DFT results

| Crystal | System | Functional | Remark | Result |
|---|---|---|---|---|
| an adlayer of CO on Ru(10-15) | 1.35 nm² cell | rev-vdW-DF2 | the surface itself rearranges; a forced packing, past saturation | ΔE<sub>ads</sub> per adsorbate (mean, 18.5 nm^-2, negative = exothermic) -1.13 eV |
| NH<sub>3</sub> adlayer on the Mo/N-terminated β-Mo<sub>2</sub>N(001) surface | surface cell area 1.08 nm² | r2SCAN+rVV10//rev-vdW-DF2 | not checked against measurements | ΔE<sub>ads</sub> per adsorbate (mean, 0.9 nm^-2, negative = exothermic) -1.35 eV; ΔE<sub>ads</sub> per adsorbate (mean, 3.7 nm^-2, negative = exothermic) -1.22 eV; ΔE<sub>ads</sub> per adsorbate (mean, 5.6 nm^-2, negative = exothermic) -1.10 eV; ΔE<sub>ads</sub> per adsorbate (mean, 7.4 nm^-2, negative = exothermic) -1.01 eV; ΔE<sub>ads</sub> per adsorbate (mean, 8.3 nm^-2, negative = exothermic) -0.97 eV |
| adsorbed NO on the (111) surface of rhodium | surface cell area 1.01 nm² | r2SCAN+rVV10//rev-vdW-DF2 | the slab's lower magnetic state isn't used | ΔE<sub>ads</sub> per adsorbate (mean, 12.9 nm^-2, negative = exothermic) -2.31 eV; ΔE<sub>ads</sub> per adsorbate (mean, 15.9 nm^-2, negative = exothermic) -1.97 eV |
| surface-bound NO on the Si-terminated (112) plane of tetragonal-phase MoSi<sub>2</sub> | surface cell area 1.24 nm² | RPBE//rev-vdW-DF2 | not checked against measurements; the surface itself rearranges; at best metastable in rev-vdW-DF2; lies above a mixture of thinner and denser layers in rev-vdW-DF2 | ΔE<sub>ads</sub> per adsorbate (mean, 8.1 nm^-2, negative = exothermic) -1.57 eV |
| adsorbed CO on the (321) surface of molybdenum | surface cell area 1.11 nm² | RPBE//rev-vdW-DF2 | - | ΔE<sub>ads</sub> per adsorbate (mean, 0.9 nm^-2, negative = exothermic) -1.59 eV; ΔE<sub>ads</sub> per adsorbate (mean, 5.4 nm^-2, negative = exothermic) -1.56 eV; ΔE<sub>ads</sub> per adsorbate (mean, 7.2 nm^-2, negative = exothermic) -1.42 eV; ΔE<sub>ads</sub> per adsorbate (mean, 9.0 nm^-2, negative = exothermic) -1.33 eV; ΔE<sub>ads</sub> per adsorbate (mean, 10.8 nm^-2, negative = exothermic) -1.22 eV; ΔE<sub>ads</sub> per adsorbate (mean, 14.4 nm^-2, negative = exothermic) -1.02 eV |
| AlCl adlayer on the Al-terminated RuAl (100) facet | surface cell area 1.07 nm² | r2SCAN+rVV10//rev-vdW-DF2 | not checked against measurements | ΔE<sub>ads</sub> per adsorbate (mean, 9.3 nm^-2, negative = exothermic) -2.21 eV |
| an adlayer of NO on Si-terminated C54-TiSi2(111) | 1.36 nm² cell | rev-vdW-DF2 | not checked against measurements; the surface itself rearranges; at best metastable in rev-vdW-DF2; lies above a mixture of thinner and denser layers in rev-vdW-DF2 | ΔE<sub>ads</sub> per adsorbate (mean, 7.3 nm^-2, negative = exothermic) -2.24 eV |
| adsorbed CH<sub>3</sub> on the (211) surface of iridium | surface cell area 1.09 nm² | r2SCAN+rVV10//rev-vdW-DF2 | - | ΔE<sub>ads</sub> per adsorbate (mean, 10.1 nm^-2, negative = exothermic) -2.02 eV; ΔE<sub>ads</sub> per adsorbate (mean, 11.0 nm^-2, negative = exothermic) -1.89 eV |
| an adlayer of C6H6 on W(110) | 1.78 nm² cell | r2SCAN+rVV10//rev-vdW-DF2 | not checked against measurements | ΔE<sub>ads</sub> per adsorbate (mean, 0.6 nm^-2, negative = exothermic) -2.95 eV; ΔE<sub>ads</sub> per adsorbate (mean, 1.1 nm^-2, negative = exothermic) -2.92 eV; ΔE<sub>ads</sub> per adsorbate (mean, 1.7 nm^-2, negative = exothermic) -2.86 eV; ΔE<sub>ads</sub> per adsorbate (mean, 2.2 nm^-2, negative = exothermic) -2.82 eV; ΔE<sub>ads</sub> per adsorbate (mean, 2.8 nm^-2, negative = exothermic) -2.33 eV |
| an adlayer of NH3 on Al/Rh-terminated RhAl(110) | 1.01 nm² cell | RPBE//rev-vdW-DF2 | not checked against measurements; at best metastable in rev-vdW-DF2 | ΔE<sub>ads</sub> per adsorbate (mean, 5.9 nm^-2, negative = exothermic) -0.04 eV |
| an adlayer of PF3 on Si-terminated IrSi(011) (axes b < a < c) | 1.57 nm² cell | r2SCAN+rVV10//rev-vdW-DF2 | not checked against measurements; the surface itself rearranges; at best metastable in rev-vdW-DF2; a forced packing, past saturation; lies above a mixture of thinner and denser layers in rev-vdW-DF2 | ΔE<sub>ads</sub> per adsorbate (mean, 5.7 nm^-2, negative = exothermic) -1.21 eV |